Computed values

HSE06+D3 gives a sheet of SbGaTe3 (P21/m) (1 layer) an ionization potential of 5.1 eV.

r2SCAN meta-GGA gives Rh12Ti3Al (Fmm2) a density of states within about 0.4 eV of the Fermi level of 0.923 states/eV per atom and an energy of mixing from Rh3Al and Rh3Ti in the Pmmn structure of 5.201 meV/atom.

r2SCAN meta-GGA predicts that the (101) surface of Ba4Sr4Ca5 (I4/m) (5.5 Å film) has a surface energy of 0.4 J/m².

rMS-RPBEl gives the (100) facet of intermetallic AuCu$_2$Zn (I4/mmm, No. 139) (3.8 Å slab) (remark: doubtful: it includes the strain energy of another functional's geometry) a surface energy of 1.3 J/m².